| Formula | Space group | Case | Functional | Mean radial shift ⟨Δr⟩ of the defect's first neighbours (negative if inward) [Å] | Largest host-atom relaxation distance [Å] |
|---|---|---|---|---|---|
| Ni₂AuGa | P4/mmm, #123 | neutral gold antisite on the nickel site, simulation box of 32 atoms | r²SCAN | 0.073 | 0.107 |
| PtAgCuAl₉ | P4mm, #99 | neutral aluminum antisite on the platinum site, simulation box of 48 atoms | r²SCAN | 0.031 | 0.065 |
| Pd₃Te₄ | C2/m, #12 | neutral missing palladium atom (7-fold site), simulation box of 28 atoms | r²SCAN | -0.026 | 0.190 |
| BaTiF₅ | C2/c, #15 | neutral missing fluorine atom (site 1 of 3), simulation box of 42 atoms | r²SCAN | -0.046 | 0.214 |
| La₅Ge₂Te | Fmmm, #69 | neutral missing germanium atom, simulation box of 32 atoms | PBEsol | -0.005 | 0.100 |
| ordered Mg₂Sn₁.₅Ge₁.₅O₈ | P3m1, #156 | neutral missing magnesium atom (site 2 of 4), simulation box of 26 atoms | r²SCAN | 0.088 | 0.139 |
| SrZn₂InGa | I4mm, #107 | neutral missing zinc atom, simulation box of 25 atoms | r²SCAN | -0.167 | 0.289 |
| ordered Ga₀.₅Al₀.₅As₀.₈₇₅Sb₀.₁₂₅ | Cm, #8 | neutral missing arsenic atom (site 7 of 7), simulation box of 32 atoms | r²SCAN | -0.202 | 0.878 |
| Ti₄ZnInN₂ | P6̄m2, #187 | neutral titanium antisite on the indium site, simulation box of 32 atoms | r²SCAN | -0.006 | 0.032 |
| Cd2Hg2Se3Te | P1 | neutral Se vacancy (site 3 of 3), 32-atom cell | r²SCAN | -0.096 | 0.897 |
| Ba₂RuRhGe₂ | P4̄m2, #115 | neutral rhodium antisite on the ruthenium site, simulation box of 24 atoms | PBEsol | 0.030 | 0.032 |
| BaLa₂Te₄ | Cmcm, #63 | neutral missing tellurium atom (next to 2 Ba and 2 La), simulation box of 28 atoms | r²SCAN | 0.266 | 0.333 |
| Rb2AsP2 | Fmmm | neutral P-on-As antisite, 50-atom cell | r²SCAN | -0.066 | 0.078 |
| ordered W₀.₅Mo₀.₅Se₁.₅Te₀.₅ | P6̄m2, #187 | neutral missing selenium atom (site 1 of 3), simulation box of 48 atoms | r2SCAN+rVV10 | -0.038 | 0.044 |
| RhNi₅In₃Sn₃ | Pmm2, #25 | neutral missing indium atom (next to 3 In and 6 Ni), simulation box of 24 atoms | r²SCAN | -0.053 | 0.293 |
| ordered Ga₀.₂₅Al₀.₇₅P₀.₅As₀.₅ | Cmm2, #35 | neutral phosphorus antisite on the arsenic site, simulation box of 32 atoms | r²SCAN | -0.059 | 0.060 |